A (11-20) slab of CoNiCu2 (R-3m, #166) (7.4 Å film) was studied in GGA-PBEsol, where its ⟨d_NN⟩ equals 2.381 Å, its slab thickness between the outermost nuclei equals 6.138 Å and its minimum interatomic distance equals 2.289 Å.
A (100) slab of VW3N4 (Imm2, #44) (7.1 Å film) was studied in r²SCAN, where its ⟨d_NN⟩ equals 2.077 Å, its slab thickness between the outermost nuclei equals 5.499 Å and its minimum interatomic distance equals 2.018 Å.
Within r²SCAN, a (010) slab of In3NAsSb (Cm, #8) (6.1 Å film) is found to have a ⟨d_NN⟩ of 2.333 Å, a slab thickness between the outermost nuclei of 5.116 Å and a minimum interatomic distance of 2.075 Å.
Within r²SCAN, the (10-10) surface of Sc4Au3Sn (R-3m) (5.6 Å film) is found to have a ⟨d_NN⟩ of 2.746 Å, a slab thickness between the outermost nuclei of 4.434 Å and a minimum interatomic distance of 2.644 Å.
Within r²SCAN, a (101) slab of Zr4ZnSb (P4/mcc, #124) (8.6 Å film) is found to have a ⟨d_NN⟩ of 2.833 Å, a slab thickness between the outermost nuclei of 7.380 Å and a minimum interatomic distance of 2.656 Å.
Within r²SCAN+D3(BJ), a 2D sheet of GaBNP (C2/m, #12) (2 layers) is found to have a ⟨d_NN⟩ of 1.650 Å, a vertical height h between the lowest and highest atoms of 9.409 Å and a mean interlayer d-spacing of 6.080 Å.
Within r²SCAN, a (110) slab of Ta4WMo5 (P4/mmm, #123) (4.5 Å film) is found to have a ⟨d_NN⟩ of 2.630 Å, a slab thickness between the outermost nuclei of 2.148 Å and a minimum interatomic distance of 2.555 Å.
Within GGA-PBEsol, a (110) film of NbRuRhAl (about 8 Å thick, with Ga for the outermost Al) is found to have a ⟨d_NN⟩ of 2.550 Å, a vertical height h between the lowest and highest atoms of 6.875 Å and a nearest-neighbor distance between a substituted site and the rest of the film of 2.583 Å.
A (100) slab of HfNb2N (P4/nmm, #129) (9.7 Å film) was studied in r²SCAN, where its ⟨d_NN⟩ equals 2.303 Å, its slab thickness between the outermost nuclei equals 8.239 Å and its minimum interatomic distance equals 1.970 Å.
Within r²SCAN, a (110) slab of Ag8In3 (C2/m, #12) (11.2 Å film) is found to have a ⟨d_NN⟩ of 2.834 Å, a slab thickness between the outermost nuclei of 10.43 Å and a minimum interatomic distance of 2.777 Å.
The (110) surface of BaIrP (Cmce) (9.1 Å film) was studied in r²SCAN, where its ⟨d_NN⟩ equals 2.553 Å, its slab thickness between the outermost nuclei equals 7.170 Å and its minimum interatomic distance equals 2.177 Å.
Within r²SCAN, a (010) slab of NbPd2 (Immm, #71) (9.8 Å film) is found to have a ⟨d_NN⟩ of 2.744 Å, a slab thickness between the outermost nuclei of 7.904 Å and a minimum interatomic distance of 2.709 Å.
A (110) slab of PdAl2 (about 15 Å thick, with Ga for the outermost Al) was studied in GGA-PBEsol, where its ⟨d_NN⟩ equals 2.528 Å, its vertical height h between the lowest and highest atoms equals 12.43 Å and its nearest-neighbor distance between a substituted site and the rest of the film equals 2.520 Å.
Within GGA-PBEsol, a (001) slab of silver chloride (about 8 Å thick, with Na for the outermost Ag) is found to have a ⟨d_NN⟩ of 2.716 Å, a vertical height h between the lowest and highest atoms of 5.614 Å and a nearest-neighbor distance between a substituted site and the rest of the film of 2.709 Å.
A (010) slab of Mo2Si3Ge (Amm2, #38) (6.8 Å film) was studied in r²SCAN, where its ⟨d_NN⟩ equals 2.555 Å, its slab thickness between the outermost nuclei equals 4.885 Å and its minimum interatomic distance equals 2.491 Å.
A sheet of PbFAt (P4/nmm) (1 layer) was studied in r²SCAN+rVV10, where its ⟨d_NN⟩ equals 2.847 Å, its vertical height h between the lowest and highest atoms equals 6.319 Å and its lattice parameter a equals 4.211 Å.
A (10-10) slab of K2NaBi (P63/mmc, #194) (14.8 Å film) was studied in r²SCAN, where its ⟨d_NN⟩ equals 3.315 Å, its slab thickness between the outermost nuclei equals 13.72 Å and its minimum interatomic distance equals 3.045 Å.
A 2D sheet of BiSF (P3m1, #156) (1 layer) was studied in r²SCAN+D3(BJ), where its ⟨d_NN⟩ equals 2.555 Å, its vertical height h between the lowest and highest atoms equals 2.526 Å and its lattice parameter a equals 3.905 Å.
Within r²SCAN, the (0001) surface of Au3Cu3Ga (P63/m) (4.5 Å film) is found to have a ⟨d_NN⟩ of 2.610 Å, a slab thickness between the outermost nuclei of 2.536 Å and a minimum interatomic distance of 2.575 Å.
A (001) slab of TiVGe (P4/nmm, #129) (7.0 Å film) was studied in r²SCAN, where its ⟨d_NN⟩ equals 2.542 Å, its slab thickness between the outermost nuclei equals 4.557 Å and its minimum interatomic distance equals 2.526 Å.
Within r²SCAN, a (110) slab of Ca2LaCu (P4mm, #99) (5.1 Å film) is found to have a ⟨d_NN⟩ of 3.021 Å, a slab thickness between the outermost nuclei of 2.656 Å and a minimum interatomic distance of 2.757 Å.
A (010) slab of La3Co2Ni4 (C2/m, #12) (4.0 Å film) was studied in r²SCAN, where its ⟨d_NN⟩ equals 2.398 Å, its slab thickness between the outermost nuclei equals 2.482 Å and its minimum interatomic distance equals 2.234 Å.
The (10-10) surface of ScHfP2 (R-3m) (10.6 Å film) was studied in r²SCAN, where its ⟨d_NN⟩ equals 2.534 Å, its slab thickness between the outermost nuclei equals 9.692 Å and its minimum interatomic distance equals 2.419 Å.
Within GGA-PBEsol, a (001) slab of CaLaSi2 (about 13 Å thick (on the ordered crystal's own axes), with Ge for the outermost Si) is found to have a ⟨d_NN⟩ of 2.737 Å, a vertical height h between the lowest and highest atoms of 12.08 Å and a nearest-neighbor distance between a substituted site and the rest of the film of 2.437 Å.